Simulation summary

With r2SCAN, we obtain for YbF2 (Fm-3m) (remark: without scattering by electrons) a κph,a (300 K, r2SCAN BTE) of 4.58 W/(m K), a κL along b at 300 K (r2SCAN, phonon BTE) of 4.58 W/(m K), a r2SCAN BTE lattice thermal conductivity along c at 300 K of 4.58 W/(m K), a lattice contribution to the thermal conductivity at 300 K (directional average, single isotope per element, r2SCAN + BTE) of 4.59 W/(m K) and a lattice thermal conductivity along the most conductive direction at 300 K (BTE, r2SCAN) of 4.58 W/(m K).
Calculations on Pr2Cu2Ge3 (praseodymium copper germanide) (Cmcm, #63) with r2SCAN with the coupling to phonons yield an electronic specific heat coefficient γ calculated with r2SCAN of 3.87 mJ/(mol K²).
With r2SCAN+rVV10, we obtain for a (001)-oriented surface of TlCu2Te2 (thallium copper telluride) (I4/mmm, #139) a specific surface energy of 0.36 J/m^2.
Calculations on SrRhBi intermetallic (P21/c, #14) with r2SCAN+rVV10 yield a net magnetic moment μ of 0.00 μ_B/atom.
Calculations on Be2PN3 (Cmc21, #36) with DD-RSH-CAM yield a calculated lowest direct band-to-band transition energy minus band gap in DD-RSH-CAM of 0.13 eV.
Calculations on stannite ZnCu2GeTe4 (temperature: 300) with Boltzmann equation in the hybrid HSE06 yield an average fractional linewidth Γ/ω at T = 300 K from the HSE06 phonon BTE of 1.26 % and an off-diagonal share of the lattice thermal conductivity at 300 K in an HSE06 BTE calculation of 1.17 %.
Calculations on Al5As3Se3(010) surface (Cm, #8) with r2SCAN yield an E_vac − E_VBM of 5.67 eV.
Calculations on Hf2CN4 (P-3m1, #164) with HSE06 yield a lattice contribution to the thermal conductivity at 300 K, maximum over all directions (Boltzmann transport, HSE06) of 3.38 W/(m K).
With r2SCAN, we obtain for Sc4Hf3O12 (P-1) a ΔHf of -3.82 eV/atom.
Calculations on Nb2Sn3Co3Li4O16 (Cm, #8) with r2SCAN+U yield an average volume per atom of 11.2 Å^3/atom.
Calculations on Y2Ni2Ga (Immm) with r2SCAN yield a ΔHf of -0.55 eV/atom.
With r2SCAN, we obtain for Mn2Co3Si (Cmmm) an average volume per atom of 11.2 Å^3/atom.